Simulation summary

Task: estimate the DFT (r2SCAN) result for trinickel boride (Ni3B) (I-4).
Answer: electronic DOS in a window of about ±0.4 eV centered on the Fermi energy 0.829 states/eV per atom

Task: estimate the WC result for Li4Si2TeSe4S (Cm) (remark: doubtful: it includes the strain energy of another functional's geometry).
Answer: ΔH_f -0.82 eV/atom

Q: What does rVV10 give for a F-for-S substitution (F_S) (next to 1 Mo and 2 W) in MoWS2Se2 (Pmm2) (site fraction 1/8)?
A: The net spin magnetic moment per cell is 1 μB and the largest single-site spin moment (m_max) is 0.628 μB.

Task: estimate the hybrid DFT (HSE06) result for BaSrSe2O6 (R-3).
Answer: calculated widest band gap in the vicinity of the Fermi level 5.722 eV and calculated energy gap between occupied and unoccupied states 5.722 eV